Formula & Space group & System & Theory & Calculated band gap [eV] & measured \\
\hline
TiHf2SiO8 & I-4m2 & at 9 GPa & PBEsol & 3.93 & - \\
B1 magnesium selenide & - & shear strain of +3.6% between the [110] and [001] directions & HSE06 & 2.46 & unstrained MgSe (zinc blende, F-43m): band gap = 4.05 eV (300 K) \\
SnMgO2 & I4mm & - & HSE06+D3 & 2.97 & - \\
SnIrCoMn & Pmmm & - & WC & 0.00 & - \\
wurtzite beryllium telluride & - & - & DD-r2SCANH & 3.22 & BeTe (F-43m): band gap = 2.8 eV (indirect) \\
Sn4SeTe3 & P4/mmm & - & r2SCAN & 0.00 & - \\
zinc-blende CdTe & F-43m & - & RS-DDH & 1.48 & band gap = 1.44 eV (cubic, direct) \\
Cs2KCuF6 & Fm-3m & - & GW (G0W0 from HSE06) & 6.61 & - \\